Computed values

Compound & Space group & System & Method & Remark & Result & measured \\
\hline
In4AlPAs4 & R3m & (11-20) surface, 8.6 Å film & r2SCAN & - & calculated smallest direct gap 1.354 eV & - \\
Bi4Se2S3Te & Cm & - & PBE+D3 & - & hole mass (harmonic mean over directions) 0.337 m_e; energy of mixing from Bi4Se5Te and Bi4S5Te in the C2/m structure -0.973 meV/atom & - \\
face-centered cubic palladium & - & (001) facet, film 9.7 angstroms in thickness & r2SCAN+SOC & - & work function 5.07 eV & Pd (Fm-3m): work function 5.12 eV (given as minus the chemical potential of the bulk metal) \\
Mg4S2SeTe & Imma & P substituting for S (site 1 of 2), 1 in 8 & PBEsol & doubtful & net spin moment of the cell 0.178 μB; largest spin moment on one atom 0.024 μB & - \\
HfTiCSi & No. 31 & (100) facet, film 9.1 angstroms in thickness & PBEsol & - & mean distance to the nearest neighbour 2.010 Å; distance between the film's outermost nuclei 8.343 Å; shortest distance between two atoms 1.883 Å & - \\
stishovite (SiO2) & P42/mnm & (100) surface, 12.6 Å film & LAK & - & ionization potential 9.11 eV & SiO2 (amorphous): ionisation energy 9.4 eV \\
Sr2PdPt3 & No. 166 & - & PET-OMat-S (machine-learned potential) & - & transverse speed of sound in a polycrystal 1.935 km/s; elastic Debye temperature 235.8 K & - \\
WMoSe2Te2 & No. 156 & neutral selenium vacancy (next to 3 Mo), 24-atom host supercell & rev-vdW-DF2 & - & calculated gap between filled and empty levels 0.039 eV & - \\